r²SCAN gives an O atom (bonded to 1 In and 2 Ga; 2.58 Å from the defect) at an O vacancy (charge +2; the missing O was bonded to 2 Ga; nearest metals Ga at 2.2 Å, Ga at 2.7 Å, Ga at 2.9 Å, In at 3.4 Å and In at 3.5 Å) in amorphous In-Ga oxide (In:Ga = 1:2) (remark: such values missed their lab check; a learned potential made the glass) a ¹⁷O QCC (C_Q) of 5.36 MHz and an electric field gradient asymmetry parameter of 0.64. HISS predicts that a Hf-on-Mg substitution in MgO (net spin 0 μB at charge +2 and 1 μB at charge +1) (remark: such values missed their lab check) has an emission FWHM at 0 K for hole capture in charge state +1 of 0.78 eV. r²SCAN molecular dynamics predicts that the recoil ejection of TiCl2 from the surface of TiN(100) slab, bare before N was replaced by 3 Cl at 2.8 per nm² (kick along the outward normal to the group TiCl2 as a whole with ligands that it shared with its neighbours, which has 3 Ti-N and 5 Cl-Ti bonds to the surface and whose Ti lies 2.69 Å below the highest atom, 0.71 nm² cell at 0 K) (remark: not checked against measurements; it passes close to another atom; a weaker kick sends it skimming sideways, and might free it in the end; the threshold for a recoil of one of its atoms alone could be quite different) has a minimum recoil energy for ejection of 10.9 eV and a threshold recoil energy / frozen-atom removal energy of 1.20. optB88-vdW//rev-vdW-DF2 gives Rh(CH2CHCH2)(CO)2 adsorbed on Si-terminated MnP-type RhSi(011) (axes b < a < c) precovered with 12.6 Si per nm² (1.58 nm² cell) (remark: the same calculation in rev-vdW-DF2 missed its lab check on clean surfaces; an adsorbed state may be short-lived; the search may have missed a lower arrangement of the layer) a surface binding energy of the adsorbate, Eb (negative if bound) of -1.95 eV and a ΔΔE_ads vs. clean surface (positive = weaker binding) of 0.78 eV. GGA-PBEsol predicts that the band of the antisymmetric Ti-N stretch of N bonded to two C, Ru and Ti (mixed with the skeletal bend at N bonded to two C, Ru and Ti; one mode per cell) at the reacting site after the step Ti(NMe2)4 → Ti(NMe2)3* + NMe2* on Ru(0001) (clean) (1.0 nm² cell) (remark: not checked against measurements; the product may have lower forms) has an out-of-plane IR intensity per cell of 0.4 km/mol. GGA-PBEsol predicts that WC [P-6m2] (WC-type structure, in shear on (10-10) along [0001], other stresses relaxed) has a shear stress based on instantaneous area at a shear strain γ of 15.2% of 34.9 GPa and a shear stress based on instantaneous area at a shear strain γ of 17.5% of 33.7 GPa. HISS predicts that the Si-for-C substitution in the near-interface region of the SiO2/4H-SiC(11-20) stack (3.8 Å into the 4H-SiC from interface 1, at a site bonded to 4 Si) (remark: one site in one model; one charge is only metastable; the same calculation in HSE06 missed its lab check) has a (+2/+1) charge transition level above the VBM of 4H-SiC of -0.09 eV. r²SCAN-D4/SMD//B3LYP-D4 gives the aqueous cleavage of the Si-N bond of Si(CH3)3-NHSiH3 (a cluster model of SiCN) by water (helped by NH3) (3 further explicit waters, etchant at 1 mol/L, associative path) (remark: this method missed its lab check; the change with temperature is unreliable; ωB97M-V's Si-N barriers are far below those from measured etch rates) a log10 of the per-bond transition state theory rate in s⁻¹ at 80 °C in 1 M etchant of -4.7.